Simulation summary

r²SCAN gives cubic WMnFe4 in F-43m an electrons per atom (filled shells, W 5d) of 5.1, a band centre from the Fermi level (filled shells, W 5d) of -2.99 eV, an electrons per atom (filled shells, Mn 3d) of 5.6, a band centre from the Fermi level (filled shells, Mn 3d) of -2.62 eV, an electrons per atom (filled shells, Fe 3d) of 6.8 and a band centre from the Fermi level (filled shells, Fe 3d) of -2.71 eV.
r²SCAN predicts that monoclinic KH2PO2 in C2/c has a nearest neighbours (H–P) of 1.42 Å, a nearest neighbours (P–O) of 1.51 Å and a nearest neighbours (K–O) of 2.73 Å.
r²SCAN gives rhombohedral In2Ta2NbS6 in R32 a wavelength (dip in reflectance) of 570 nm and a reflectance (dip in reflectance) of 29 %.
r²SCAN gives ScCo6Ge6 in P-62m a resistivity times mean free path along worst axis of 57.7 ×10⁻¹⁶ Ω m².